Computed values

DFT (r2SCAN) predicts that PuBN2 (R-3c) has a total magnetic moment per atom of 1.25 μB per atom.

r2SCAN+rVV10 gives Tl2CdTiTe4 (I-42m) a total magnetic moment per atom of 0.00 μB per atom.

HSEsol gives NaIn26As26I (R3m) a total magnetic moment per atom of 0.00 μB per atom.

DFT-PBEsol gives Ti4SiB7 (Cmcm) a total magnetic moment per atom of 0.00 μB per atom.

DFT (r2SCAN) gives BeGaAsTe (I212121) a total magnetic moment per atom of 0.00 μB per atom.

DFT (r2SCAN) predicts that GdAg7TiV7O8F32 (P1) (remark: the magnetic order is undecided) has a total magnetic moment per atom of 0.14 μB per atom.

DFT (r2SCAN) gives Sc7Hg4B12 (P-6m2) a total magnetic moment per atom of 0.00 μB per atom.

hybrid DFT (HSE06) gives Na2ZnSe2 (Ibam) a total magnetic moment per atom of 0.00 μB per atom.

hybrid DFT (HSE06) predicts that wurtzite BeSe has a total magnetic moment per atom of 0.00 μB per atom.

DFT (r2SCAN) gives RaAgAuGeS4 (P21) a total magnetic moment per atom of 0.00 μB per atom.

DFT (r2SCAN) predicts that TlGd4Al3Ta2O16 (P21/c) (remark: the magnetic order is undecided) has a total magnetic moment per atom of 0.00 μB per atom.

DFT (r2SCAN) gives Zr8W16O63Se (R3) a total magnetic moment per atom of 0.00 μB per atom.

DFT (r2SCAN) gives Cu2CdSiO4 (I-42m) a total magnetic moment per atom of 0.00 μB per atom.

r2SCANh predicts that MgNi2O4 (Imma) has a total magnetic moment per atom of 0.00 μB per atom.

HSEsol gives LiLaCdTeO6 (Pc) a total magnetic moment per atom of 0.00 μB per atom.

DFT (r2SCAN) gives CdInAlGeP4 (I-4) a total magnetic moment per atom of 0.00 μB per atom.

HSEsol predicts that Sr3PbO4 (R3m) has a total magnetic moment per atom of 0.00 μB per atom.

r2SCAN+rVV10 gives CaMg3Te4 (R-3m) a total magnetic moment per atom of 0.00 μB per atom.

hybrid DFT (HSE06) gives LiCuZnGeS4 (Pc) a total magnetic moment per atom of 0.00 μB per atom.

r2SCAN+D4 gives MoS8 (P-1) a total magnetic moment per atom of 0.00 μB per atom.

HSE06+D3 gives LiLaCu2Se3 (Pnma) a total magnetic moment per atom of 0.00 μB per atom.

r2SCAN+U gives Ba10Ca4MnMo5O30 (I4/m) a total magnetic moment per atom of 0.00 μB per atom.

DFT (r2SCAN) gives PtInPb (F-43m) a total magnetic moment per atom of 0.00 μB per atom.

DFT (r2SCAN) predicts that Bi2(SeO4)3 (R-3) has a total magnetic moment per atom of 0.00 μB per atom.

DFT (r2SCAN) predicts that Hf7TeO16 (C2) has a total magnetic moment per atom of 0.00 μB per atom.

r2SCAN+rVV10 gives (SF6)(F2) (P-1) a total magnetic moment per atom of 0.00 μB per atom.

r2SCAN+rVV10 predicts that RhTa2F12·2H2O (P-1) has a total magnetic moment per atom of 0.00 μB per atom.

HSEsol gives Ba2LuMgH3O3 (R3m) a total magnetic moment per atom of 0.00 μB per atom.

hybrid DFT (HSE06) predicts that NaBa5(BO3)3Te (I4cm) has a total magnetic moment per atom of 0.00 μB per atom.

DFT (r2SCAN) predicts that Ta14HgTe2Se2 (P-4m2) has a total magnetic moment per atom of 0.00 μB per atom.

DFT (r2SCAN) gives AgPt3F16 (P-1) (remark: the magnetic order is undecided) a total magnetic moment per atom of 0.15 μB per atom.

DFT (r2SCAN) gives Nd2Rh2Al (Immm) (remark: 4f moments left out) a total magnetic moment per atom of 0.00 μB per atom.